Calculated properties

Si(111) terminated by one H atom per outermost Si atom, reaction Si-H* + MoO2Cl2 → Si-MoO2Cl* + HCl (ligand exchange on a hydrogen-ended surface), slab model with a 1.15 nm² lateral cell by transition-state theory on r²SCAN+rVV10 (remark: not checked against measurements) → log10 k_ads→TS (k in s⁻¹) at 300 °C 0.3, log10 k_ads→TS (k in s⁻¹) at 400 °C 2.2